DFT results

Calculations on an In atom (bonded to 6 O; 3.57 Å from the defect) at interstitial H (charge -1; as H on metal; nearest metals Zn at 1.6 Å, Ga at 2.0 Å, Zn at 2.2 Å, Zn at 2.8 Å and Ga at 2.9 Å) in a-InGaZnO₄ cooled at a rate of 3 × 10¹² K/s with HSE06 on r²SCAN geometries (remark: such values missed their lab check, which had only other elements; a learned potential made the glass; usually not the lowest form at this charge) yield a ¹¹⁵In NQCC (C_Q) of 189 MHz.